HfF4(100) slab, reaction Hf(SCH3)2* + F* + CH3SH(g) → Hf(SCH3)3* + HF(g) at a top Hf atom (originally bonded to 6 F), cell area 1.52 nm² / HSE06-D3(BJ)//r2SCAN+rVV10 (remark: not checked against measurements; a state may be metastable) / ΔE_rxn for the ligand-uptake step: 0.69 eV
hcp Ru Σ13 (31-40)[0001] symmetric tilt grain boundary containing N, best interstitial site found, one segregated atom per 0.83 nm² of boundary plane / r2SCAN meta-GGA (remark: this method missed its lab check) / E_seg vs. interstitial solute in bulk Ru (E_seg < 0: segregation favored): -1.52 eV
bond scission of adsorbed SiIOH that gives OH* and SiI* on Si-terminated MoSi2(112) with the tetragonal crystal structure / r2SCAN+rVV10//rev-vdW-DF2 (remark: not checked against measurements; the surface itself rearranges) / ΔE_rxn (species adsorbed separately): -0.28 eV
a-InGaZnO4 at a low density of 4.75 g/cm³, metal atom (of those within 4 Å) whose 1s level changes most at an O vacancy (charge +2) / HSE06 ΔSCF on r2SCAN geometries (remark: not checked against measurements; a learned potential made the glass; some sites aren't minima in HSE06; some sites include a lasting rearrangement of the glass) / dispersion (1 s.d.) of indium 3d core-level shifts among the 12 such sites occupied by indium: 0.32 eV
the gas-phase dissociation AlCl(NHMe) → Al(NHMe) + Cl / r2SCAN-D4//ωB97X-D3(BJ) (remark: not checked against measurements) / bond dissociation energy at 0 K: 3.66 eV
cobalt on the Ru sublattice at the Σ3 (112)[1-10] symmetric tilt grain boundary in RuAl with the CsCl structure, solute concentration per unit boundary area: 1.15 nm⁻² / PBEsol + Landauer transport (remark: the same calculation in r2SCAN missed its lab check on pure metals' clean boundaries; the functionals differ widely on the added resistance; what a magnetic solute adds depends strongly on the functional; the functionals differ on the solute's moment; may not be converged) / increase in resistance-area product over the clean boundary: 0.060 fΩ m² / AR: 0.683 fΩ m² / average electron reflection coefficient: 48.2 % / Landauer conductance per unit area: 0.7068 ×10¹⁵ S/m²
elemental silicon, C_i-Al_Si pair, minimum-energy configuration at every charge state / r2SCAN meta-GGA / relaxation volume in charge state -1 with the Fermi level at the valence band maximum: 11.9 Å^3 / V_rel (q = -1, E_F = CBM): 14.7 Å^3 / (dE_f/dε_∥)_min over orientations, (001) biaxial strain, tension positive, q = -1, E_F = E_VBM: -178 meV/% / biaxial strain coefficient of the defect formation energy ((001) plane, tensile positive), highest value over all orientations, charge state -1, Fermi energy at the valence-band edge: 85 meV/% / lowest slope of formation energy vs. tensile strain among defect orientations, uniaxial stress along [110], charge -1, Fermi level at the valence band maximum: -124 meV/% / maximum strain derivative of the defect formation energy over orientations, uniaxial tension along [110], charge state -1, Fermi level at the VBM: 97 meV/%
titanium mononitride (Fm-3m, cubic), isolated 1.48 nm thick (100) slab, 7 ML thick / PBEsol on rescaled r2SCAN geometries / N(E_F): 0.432 states/(eV atom)